According to HSE06//r2SCAN+rVV10, HBr-treated amorphous Al2O3 (bare before treatment, 9.9 HBr/nm² adsorbed) (1.11 nm² supercell) (remark: a rebuilt layer, which a real surface needn't reach; one patch of a glass that a learned potential made) has a HOMO level of the slab's upper half relative to vacuum of -8.16 eV and an E_LUMO − E_vac for the upper half of the slab of -3.39 eV.